Simulation summary

| Crystal | Symmetry | Case | experiment | Theory | Remark | Result |
|---|---|---|---|---|---|---|
| Cu₄FeTiO₆ | Cm | - | - | r²SCAN+U | - | highest magnetic moment on any atom 3.89 μB; Js 0.00 T; energy of the lowest non-ferromagnetic order relative to the ferromagnetic state -25 meV per magnetic atom |
| Sc4Ni2In3Si | Cmmm | - | - | DFT (r2SCAN) | the magnetic order is undecided | highest magnetic moment on any atom 0.36 μB; Js 0.01 T; magnitude of the spin polarization at the Fermi level 2 %; energy of the lowest non-ferromagnetic order relative to the ferromagnetic state 0.0 meV per magnetic atom |
| RuO(NO3)2 | Cmcm | - | - | r²SCAN+rVV10 | - | D_calc 3.33 g/cm^3; energy relative to competing phases 58 meV atom⁻¹; cohesion energy 4.08 eV/atom |
| CeBi3Ir4O14 | R-3m | - | - | DFT (r2SCAN) | - | volume 12.5 Å^3/atom |
| CuMoO3 | P21/m | - | - | DFT (r2SCAN) | - | volume 12.9 Å^3/atom |
| RhZn₃Sb₃ | Pm | - | - | r²SCAN+rVV10 | - | volume 21.0 Å^3/atom |
| BiNiO₂F | Imma | - | - | hybrid DFT (HSE06) | - | average altermagnetic splitting ⟨ΔE⟩ from HSE06 0.053 eV |
| NbMnAuSnSi | P2₁/m | - | - | DFT (r2SCAN) | - | ΔEf -0.23 eV/atom |
| BaPbCr₂O₅ | P2₁/m | - | - | r²SCAN+U | - | highest magnetic moment on any atom 2.39 μB; Js 0.00 T; energy of the lowest non-ferromagnetic order relative to the ferromagnetic state -59 meV per magnetic atom |
| HfZr₂N₄ | Cmc2₁ | - | - | DFT (r2SCAN) | - | D_calc 8.16 g/cm^3; energy relative to competing phases 16 meV atom⁻¹; cohesion energy 7.09 eV/atom |
| Ti₃Nb₂Sb | C2/m | - | - | DFT (r2SCAN) | - | magnetization M 0.00 Bohr magnetons per atom |
| In₂HfGeTe₆ | P2₁/m | - | - | r²SCAN+rVV10 | - | magnetization M 0.00 Bohr magnetons per atom |
| NbVO₅ | Pmn2₁ | - | - | DFT (r2SCAN) | - | elastic shear modulus 46 GPa; Young's modulus 122 GPa |
| RbMo3Se3 | P63/m | - | - | r²SCAN+rVV10 | - | elastic shear modulus 23 GPa; Young's modulus 57 GPa |
| manganese tetraborate (MnB₄O₇) | Pmn2₁ | - | - | r²SCAN+U | - | elastic shear modulus 98 GPa; Young's modulus 233 GPa |
| Bi₂CuAlS₅ | Immm | - | - | r²SCAN+rVV10 | - | magnetization M 0.00 Bohr magnetons per atom |
| Li₃WO₄(OH) | P1̄ | - | - | DFT (r2SCAN) | - | elastic shear modulus 41 GPa; Young's modulus 103 GPa |
| Ca₃TbAlTi₃O₁₂ | Ibca | - | - | B3LYP | - | volume 12.9 Å^3/atom |
| Pr₂B₄O₈ICl | P1̄ | - | - | r²SCAN+rVV10 | - | energy relative to competing phases 22 meV atom⁻¹ |
| titanium tetrafluoride (TiF₄) | P4̄2₁m | - | - | r²SCAN+rVV10 | - | calculated energy band gap 5.22 eV |
| iron platinum (FePt) | Imma | - | - | r²SCAN with spin-orbit coupling, self-consistent | - | K (self-consistent r2SCAN+SOC) 9.48 MJ/m³; MCA energy per magnetic atom calculated self-consistently with r²SCAN 1.646 meV |
| GaCrS₃ | Pnma | - | - | the learned potential PET-OMATPES, at its own relaxed structure and not DFT's | - | volume after relaxation with a machine learning potential 20.80 Å^3/atom; E_f (MLIP energies, MLIP-relaxed geometries) -0.987 eV/atom; formation energy with respect to competing phases, with relaxations and energies from the same ML interatomic potential -20 meV atom⁻¹ |
| PrZrCl₇ | P2₁/c | - | - | PET-OMat, harmonic, on a structure that the potential relaxed and DFT didn't | - | lowest Γ-point optical phonon frequency from a machine-learned potential (negative if imaginary) 15 1/cm; MLIP highest zone-center phonon frequency without the non-analytical correction 345 1/cm; lowest cell-doubling zone-boundary phonon frequency (MLIP, imaginary modes shown as negative) 10 1/cm; most negative phonon frequency (MLIP, 0 if no imaginary modes) 0 1/cm; highest phonon frequency from a machine-learned interatomic potential 345 1/cm; average vibrational frequency calculated with a machine-learned force field 155 1/cm |
| Na2Se2O7 | Fdd2 | - | Na2Se2O7 (phase not stated): formation enthalpy = -1322 kJ/mol (single crystal, 298.15 K, calorimetry) | hybrid DFT (HSE06) | - | ΔEf -1.06 eV/atom |
| ZrO2 | P-6 | no spin | ZrO2 (monoclinic, P21/c): formation enthalpy = -1101 kJ/mol, or -3.804 eV/atom | DFT (r2SCAN) | - | ΔEf -3.62 eV/atom |
| ordered Mg₀.₂₅Zn₀.₇₅O | Cm | - | - | DFT (r2SCAN) | - | D_calc 5.00 g/cm^3; energy relative to competing phases 25 meV atom⁻¹; cohesion energy 4.13 eV/atom |
| Mo(N3)3 | Pm-3m | - | - | DFT-PBEsol | - | elastic shear modulus 13 GPa; Young's modulus 36 GPa |
| AgHgAs | Pnma | - | - | a learned potential, on a structure that the potential relaxed and DFT didn't | - | volume of the MLFF-optimized structure without DFT optimization 21.46 Å^3/atom; MLFF formation energy E_form of the MLFF-optimised structure without DFT re-optimisation 0.149 eV/atom; ΔE_MLIP vs. competing phases (MLIP-relaxed, not DFT-relaxed) 173 meV atom⁻¹ |
| NaCaP | P6̄2m | - | - | DFT (r2SCAN) | - | calculated energy band gap 1.75 eV |
| Fe₇Co₁₀SnGe₂ | I4/mmm | - | - | DFT (r2SCAN) | - | magnetization M 1.87 Bohr magnetons per atom |
| Sc₃ZrN | Cm | - | - | DFT (r2SCAN) | the magnetic order is undecided | magnetization M 0.19 Bohr magnetons per atom |
| Pd₂InF₇ | P2₁2₁2 | - | - | DFT (r2SCAN) | - | volume 14.1 Å^3/atom |